Crystal & Symmetry & Theory & Result \\
\hline
SrCa$_2$WO$_6$ & R3 & r2SCAN shifted to the HSE06 gap & refractive index at 589 nm (across c) 2.00; refractive index at 589 nm (along c) 1.98 \\
CaMg2ZnF8 & Cmmm & r2SCAN & calculated least direct gap slope with log volume -3.34 eV; hydrostatic bulk modulus 96.8 GPa \\
EuHfO$_3$ & Imma & r2SCAN shifted to the HSE06 gap & refractive index at 589 nm (along a) 2.28; refractive index at 589 nm (along b) 2.27; refractive index at 589 nm (along c) 2.32 \\
Zr2PtGa2 & P4/mbm & r2SCAN & absorption of a small sphere in water (400 to 700 nm) 12 μm²/μm³; absorption of a small sphere in water (700 to 1350 nm) 4.3 μm²/μm³ \\
Ba$_3$PoO$_6$ & P2$_1$/c & r2SCAN & energy above hull 0.0 meV/atom; cohesive energy 4.80 eV/atom; density 6.59 g/cm³; formation energy with spin-orbit coupling -2.197 eV/atom \\
K$_3$NdTb$_2$Te$_6$ & C2/m & r2SCAN+rVV10 shifted to the HSE06 gap & refractive index at 589 nm (perpendicular to the ab plane) 2.59; refractive index at 589 nm (along b) 2.93; refractive index at 589 nm (along a) 2.93 \\
La$_2$PtGe$_6$ & C2/m & r2SCAN & volume 21.7 Å³ per atom \\
Ca6Bi2AsP & P21/c & r2SCAN+rVV10 & quadrupole coupling size (As) 25.5 MHz; highest NQR line (As) 14.5 MHz; field gradient Vzz (P) -1.35 ×10²¹ V/m²; field gradient's asymmetry (P) 0.91 \\
Hf$_2$RuAu$_6$ & C2/m & r2SCAN & formation energy -0.40 eV per atom \\
YFe$_4$As$_{12}$ & Im$\bar{3}$ & r2SCAN & magnetisation 0.040 T; spin polarisation at Fermi level -96 % \\
BaLaMgNbO$_6$ & F$\bar{4}$3m & r2SCAN shifted to the HSE06 gap & onset of direct absorption at 10 per μm 5.12 eV; direct absorption at 589 nm 0.00 per μm; efficiency of an ideal solar cell 0.5 μm thick by direct absorption 0.0 % \\
trigonal Cu₂CeP₂ & No. 164 & r2SCAN & electron mass (in the ab plane) 10 m_e; electron mass (along c) 3.3 m_e \\